Simulation summary

We ran r2SCAN+U+rVV10 shifted to the HSE06 gap on K2WBr4F2 (C2/m) and found that its calculated optical absorption onset relative to Eg is 1.38 eV, its direct absorption onset at α = 10 μm⁻¹ is 3.52 eV, its coefficient of direct absorption for 589 nm light is 0.00 per μm and its ideal solar cell efficiency η (thickness L = 0.5 μm, direct absorption) is 4.4 %.
We ran r2SCAN+rVV10 on trigonal NaLiCdTe2 (P3m1) and found that its E_hull is 0.0 meV/atom, its cohesive energy Ec is 2.73 eV atom⁻¹, its density ρ is 4.71 g/cm^3 and its SOC-corrected formation energy is -0.910 eV atom⁻¹.
We ran DFT-r2SCAN on monoclinic CeRuSn (C2/m) (remark: metallic, and in good metals electrons carry most of the heat) and found that its ratio of bulk modulus to shear modulus is 2.03, its longitudinal sound velocity is 4.07 km/s, its shear-wave speed cs is 2.22 km/s, its average sound speed v_avg is 2.48 km/s, its Debye temperature θD is 260 K and its amorphous limit of the lattice thermal conductivity is 0.59 W/m-K.
When orthorhombic Mg14ZnSi (Amm2) is calculated with DFT-r2SCAN, the plasma frequency ωp is 5.08 eV, the rms Fermi velocity ⟨v_F²⟩^(1/2) is 7.34 ×10⁵ m/s, the figure of merit ρ0λ is 14.8 ×10⁻¹⁶ Ω m², the plasma frequency along the direction where it is lowest is 4.97 eV, the largest principal value of ωp is 5.13 eV and the ρλ product along the best axis is 14.5 ×10⁻¹⁶ Ω m².
We ran DFT-r2SCAN on tetragonal FeCoSn4 (I422) and found that its μ_Sn is 0.00 Bohr magnetons.
When trigonal Sc9Al3O2 (P-3m1) is calculated with DFT-r2SCAN, the elastic constant C11 is 178 GPa, the elastic constant C12 is 54.1 GPa, the elastic constant C13 is 41.6 GPa, the elastic constant C33 is 192 GPa, the elastic constant C44 is 51.0 GPa and the elastic constant C14 is -14.5 GPa.
We ran DFT-r2SCAN on triclinic MgAl2Si6O16 (P1) and found that its effective mass of electrons is 0.56 m₀.
We ran DFT-r2SCAN on orthorhombic NbV5Mo6 (Immm) and found that its product of resistivity and electron mean free path along the least favourable axis is 8.81 ×10⁻¹⁶ Ω m².
When Sr3BiV3O12 (C2/m) is calculated with DFT-r2SCAN, the conduction-band density-of-states effective mass is 3.3 m₀, the effective density of states in the conduction band at 300 K is 1.5e+20 cm⁻³, the spacing of the two lowest CBs is 0.00 eV, the effective mass of holes is 3.2 m₀, the hole density-of-states effective mass is 4.5 m₀ and the valence band effective density of states Nv at 300 K is 2.4e+20 cm⁻³.
When monoclinic Ag5Au2Zn12 (C2/m) is calculated with DFT-r2SCAN, the average Bader volume of Ag is 18.3 Å^3, the average Bader volume of Au is 21.3 Å^3 and the average Bader volume of Zn is 13.7 Å^3.
We ran DFT-r2SCAN on RbK2CuF8 (P2/m) and found that its mh* along [101] is 48 m₀.
We ran r2SCAN+SOC on cubic BaLa2O4 (Fd-3m) and found that its SOC-induced split-off energy of the valence band is 0.031 eV, its valence-band spin splitting Δv is 0.00 meV, its valence-band spin-splitting constant is 0.00 eV Å, its CB spin splitting is 0.00 meV and its k-linear conduction-band spin-splitting coefficient is 0.00 eV Å.
We ran r2SCAN+U on orthorhombic Fe3BO6 (Pnma) and found that its conduction-band density-of-states effective mass is 9.9 m₀, its effective density of states in the conduction band at 300 K is 7.9e+20 cm⁻³, its energy separation to the next conduction band of the same spin is 0.01 eV, its effective mass of holes is 1.6 m₀, its hole density-of-states effective mass is 1.6 m₀ and its valence band effective density of states Nv at 300 K is 4.9e+19 cm⁻³.
When triclinic La5Mo4O16 (P1) is calculated with r2SCAN+U, the VBM offset between the two spin channels is 0.47 eV and the onset of opposite-spin states above the bottom of the conduction band is 0.20 eV.
When monoclinic RbKFe2Cl8 (C2/m) is calculated with r2SCAN+U+rVV10, the avg. spin mag. moment per Fe (own + induced) is 5 Bohr magnetons.
We ran DFT-r2SCAN on tetragonal ordered BaMg0.2Zn0.8 (P4/mmm) and found that its unscreened intraband plasma energy is 4.17 eV, its smallest principal Drude plasma energy ħω_p is 3.81 eV, its position of the lowest plasmon resonance is 8.27 eV, its negative of the ratio of the real to the imaginary part of the permittivity at 633 nm is 0.23, its fraction of incident sunlight absorbed by an opaque specimen is 37 % and its visible light transmission (VLT) through a 10 nm film is 34 %.